Simulation summary

compound, symmetry, system, method, workfunction [eV]
bismuth selenide (Bi2Se), P-3m1, (0001) surface plane, r2SCAN+rVV10, 4.6
Dy-Co-Cu compound Dy3Co3Cu, Cmcm, (001) surface plane, DFT-r2SCAN, 3.6
A15 OsNb3, -, (221) surface plane, DFT-PBEsol, 3.9
TiNb4C4, C2/m, (10-1) surface, DFT-r2SCAN, 3.9
Ba4Cu2Sc2O9, Pmmm, (001) surface, DFT-r2SCAN, 5.2
Ta-Pt compound TaPt3, Pmmn, (001) surface plane, DFT-r2SCAN, 5.2
Ba-Pd-Zn compound BaPd3Zn2, P6/mmm, (21-30) surface plane, DFT-r2SCAN, 3.1
Pd-Pt-In compound Pd5Pt5In2, C2/m, (31-3) surface plane, DFT-r2SCAN, 5.1
CoNiAl2, P4/mmm, (103) surface, DFT-r2SCAN, 4.5
niobium aluminum carbide (Nb3AlC2), P63/mmc, (10-12) surface plane, DFT-r2SCAN, 3.5
Pr3Pd4Ge4, Immm, (121) surface, DFT-r2SCAN, 3.6
Cr-Ir compound CrIr3, Pm-3m, (221) surface plane, DFT-r2SCAN, 4.8